According to hybrid DFT (HSE06), Ge on Y's site next to interstitial H in cubic Y2O3 (Ia-3) (in its lowest form at each charge) (remark: the pair may not be bound; not checked against measurements) has a ΔE_form at ε_vol = -1.5% (hydrostatic), q = -2, EF at VBM of 150 meV, a ΔE_form at ε_vol = +1.5% (hydrostatic), q = -2, EF at VBM of -155 meV, a change in defect formation energy at -2% biaxial strain in the (001) plane, most favorable orientation, charge state -2, Fermi level at the VBM of 101 meV, a change in defect formation energy at +2% biaxial strain in the (001) plane, most favorable orientation, charge state -2, Fermi level at the VBM of -383 meV, a formation enthalpy change of the defect in charge state -2 with uniaxial loading along [110] to -1% strain, preferred orientation, Fermi energy at the valence-band edge of -21 meV and a formation enthalpy change of the defect in charge state -2 with uniaxial loading along [110] to +1% strain, preferred orientation, Fermi energy at the valence-band edge of -94 meV.

According to hybrid DFT (HSE06), Ca on Ga's site next to a vacancy of O in beta-Ga2O3 (C2/m) (in its lowest form at each charge) (remark: the supercell may bias an open shell's anisotropy; not checked against measurements) has a ΔE_form at ε_vol = -1.5% (hydrostatic), q = +2, EF at VBM of 86 meV, a ΔE_form at ε_vol = +1.5% (hydrostatic), q = +2, EF at VBM of -99 meV, a strain-induced shift in formation energy under -2% in-plane biaxial strain on (001), q = +2, EF = E_VBM of 108 meV, a strain-induced shift in formation energy under +2% in-plane biaxial strain on (001), q = +2, EF = E_VBM of -41 meV, a strain-induced shift in formation energy for charge state q = +2 with EF at the valence band maximum, uniaxial stress along [100], ε = -1% of -40 meV and a strain-induced shift in formation energy for charge state q = +2 with EF at the valence band maximum, uniaxial stress along [100], ε = +1% of 36 meV.

According to hybrid DFT (HSE06), a Mg–C defect pair (Mg_Si–C_Si) in β-Si3N4 (in its lowest form at each charge) (remark: not checked against measurements) has a formation energy change ΔE_form of the defect in charge state 0 for a -1.5% hydrostatic change in cell volume of 41 meV, a formation energy change ΔE_form of the defect in charge state 0 for a +1.5% hydrostatic change in cell volume of -58 meV, an E_form(ε_biax = -2%) − E_form(ε_biax = 0), (001) plane, q = 0 of 339 meV, an E_form(ε_biax = +2%) − E_form(ε_biax = 0), (001) plane, q = 0 of -577 meV, an E_form(ε = -1%) − E_form(ε = 0), uniaxial σ ∥ [100], q = 0, lowest-energy orientation of -78 meV and an E_form(ε = +1%) − E_form(ε = 0), uniaxial σ ∥ [100], q = 0, lowest-energy orientation of -205 meV.

At the hybrid DFT (HSE06) level, an Al–Al defect pair (Al_Sn–Al_Sn) in rutile SnO2 (in its lowest form at each charge) (remark: the pair may not be bound; not checked against measurements) shows a ΔE_form at ε_vol = -1.5% (hydrostatic), q = -2, EF at VBM of -278 meV, a ΔE_form at ε_vol = +1.5% (hydrostatic), q = -2, EF at VBM of 253 meV, a strain-induced shift in formation energy under -2% in-plane biaxial strain on (001), q = -2, EF = E_VBM of -339 meV, a strain-induced shift in formation energy under +2% in-plane biaxial strain on (001), q = -2, EF = E_VBM of 207 meV, a formation enthalpy change of the defect in charge state -2 with uniaxial loading along [100] to -1% strain, preferred orientation, Fermi energy at the valence-band edge of -24 meV and a formation enthalpy change of the defect in charge state -2 with uniaxial loading along [100] to +1% strain, preferred orientation, Fermi energy at the valence-band edge of 34 meV.